Computed values

compound, system, functional, remark, result
"hydroxylated α-cristobalite SiO2(101) (single silanols, 4.9 OH/nm²)", "band of the Hf-O stretch of O bonded to Hf and Sn (one mode per cell) at the reacting site after the step Sn-O-H* + HfCl4 → Sn-O-HfCl3* + HCl (earlier: SnCl4 binds at O-H and loses Cl as HCl, then H2O replaces the grafted group's Cl with OH, releasing HCl (three times)), 1.6 nm² supercell", GGA-PBEsol, "such values missed their lab check in r2SCAN+rVV10; the product may have lower forms; less sure, as it couples to atoms that were held", harmonic vibrational wavenumber ν̃ 598 cm⁻¹
bare silicon (001) surface with a 2×1 reconstruction, "band of the bend of SiH bonded to Ge and two Si (2 modes per cell) at the reacting site after the step SiHCl3(g) → SiCl3* + H* (at the two atoms of one dimer (bare Si and bare Ge)), 2.4 nm² supercell", r2SCAN+rVV10, the product may have lower forms, harmonic band position averaged over modes with intensities as weights 616 cm⁻¹; harmonic vibrational frequency upon H-to-D isotopic substitution 458 cm⁻¹
"α-Al2O3(1-102) (hydroxylated, terminal OH: 4.1 nm⁻², bridging OH: 4.1 nm⁻²)", "band of the bend of OH bonded to Al (the lower in wavenumber of 2 such; one mode per cell) at the reacting site after the step O-H* + HfCl4 → O-HfCl3* + HCl, 1.2 nm² supercell", r2SCAN+rVV10, such values missed their lab check in r2SCAN+rVV10; the product may have lower forms, harmonic vibrational wavenumber ν̃ 745 cm⁻¹; harmonic vibrational frequency upon H-to-D isotopic substitution 573 cm⁻¹
β-Si3N4(0001) surface terminated with 6.0 OH and 6.0 NH per nm², "band of the umbrella of CH3 bonded to Si (3 modes per cell) at the reacting site after the step O-H* + SiMe3(NMe2) → O-SiMe3* + HNMe2, 1.5 nm² supercell", r2SCAN+rVV10, such values missed their lab check in r2SCAN+rVV10; the product may have lower forms, harmonic band position averaged over modes with intensities as weights 1277 cm⁻¹; harmonic vibrational frequency upon H-to-D isotopic substitution 1015 cm⁻¹
wurtzite aluminium nitride, "nitrogen–silicon complex (N_i–Si_Al), charge 0, Cs symmetry, local vibrational mode: the 2nd highest of 2", r²SCAN, may lie within the host's longitudinal optical band, ω_harm 910 cm⁻¹
OH-terminated amorphous InGaZnO4 (6.9 OH nm⁻²), "band of the bend of OH bonded to Ga and In (the higher in wavenumber of 2 such; one mode per cell) at the reacting site before the step O-H* + HfCl4 → O-HfCl3* + HCl, 1.2 nm² supercell", GGA-PBEsol, "such values missed their lab check in r2SCAN+rVV10; one small patch, and a learned potential made the glass", harmonic vibrational wavenumber ν̃ 1073 cm⁻¹
pristine Mo(110), "loss peak (mostly the symmetric C-H stretch of CH3 bonded to O) in the infrared difference spectrum (after less before, reacting groups only, field normal to the surface, 20 cm-1 line width) of the step OMe* + H* → MeOH (earlier: MeOH dissociates at a bond to H), 1.1 nm² supercell", r2SCAN+rVV10, such values missed their lab check in r2SCAN+rVV10; the product may have lower forms, harmonic vibrational wavenumber ν̃ 2999 cm⁻¹
(-111) facet of monoclinic HfO2 hydroxylated to 2.3 terminal and 2.3 bridging OH sites per nm², "band of the bend of OH bonded to two Hf (the 6th highest in wavenumber of 7 such; 2 modes per cell) at the reacting site before the step O-H* + O-Hf(OH)3* → (O)2Hf(OH)2* + H2O (earlier: HfCl4 binds at O-H and loses Cl as HCl, then H2O replaces the grafted group's Cl with OH, releasing HCl (three times)), 1.3 nm² supercell", GGA-PBEsol, such values missed their lab check in r2SCAN+rVV10, harmonic band position averaged over modes with intensities as weights 631 cm⁻¹